Calculated properties

HISS gives chlorine incorporated in place of oxygen in the amorphous InGaZnO₄ network (at an O site originally bonded to Zn at 1.91 Å, In at 2.16 Å, In at 2.16 Å, In at 2.29 Å) (remark: a learned potential made the glass; not checked against measurements; one site in one model) a transition level ε(−1/+1) measured down from the CBM of -0.62 eV.